DFT results

SnInCo (Fddd, #70) / DFT-r2SCAN / quadrupole coupling size (In): 314 MHz / highest NQR line (In): 47.8 MHz / field gradient Vzz (Sn): -13.0 ×10²¹ V/m² / field gradient's asymmetry (Sn): 0.03
NiHf₄Si (P4/mcc, #124) / DFT-r2SCAN / nearest neighbours (Ni–Ni): 2.60 Å / nearest neighbours (Si–Si): 2.60 Å / nearest neighbours (Hf–Ni): 2.73 Å
SnRhCa₂O₆ (P2₁/c, #14) / DFT-r2SCAN / Neel temperature: 37 K / mean field temperature: 45 K / Curie Weiss temperature: -0.080 K / magnon bandwidth: 35 meV / fastest magnon speed: 11 km/s / slowest magnon speed: 7.9 km/s
UBeKS₄ (P2₁/m, #11) / DFT-r2SCAN / nearest neighbours (Be–S): 2.08 Å / nearest neighbours (U–S): 2.57 Å / nearest neighbours (K–S): 3.13 Å
PtY₃Na₃O₈ (R3̄m, #166) / DFT-r2SCAN / mean electron mass: 0.91 m_e
La₂SiP (Cmcm, #63) / r²SCAN+rVV10 / bulk modulus: 73 GPa
La4Co2Pd (I-42d) / DFT-r2SCAN / absorption of a small sphere in water (400 to 700 nm): 14 μm²/μm³ / absorption of a small sphere in water (700 to 1350 nm): 3.7 μm²/μm³
Rh₃Ba₂ (Fdd2, #43) / DFT-r2SCAN / net moment: 0.09 μB/atom
Ta₆AlC₃S₆ (C2/m, #12) / DFT-r2SCAN / reflectance (450 nm): 35 % / reflectance (550 nm): 33 % / reflectance (633 nm): 32 % / reflectance (650 nm): 33 %
Na2BaMn(PO4)2 (P-3m1) / r²SCAN+U / field gradient Vzz (P): -1.85 ×10²¹ V/m² / field gradient's asymmetry (P): 0.00
Ir₆FeMn (P4/mmm, #123) / DFT-r2SCAN / mean interband ε2 from 800 to 2500 nm: 84
NiLa₂Te (R3̄m, #166) / r²SCAN+rVV10 / calculated band gap with spin-orbit coupling: 0.00 eV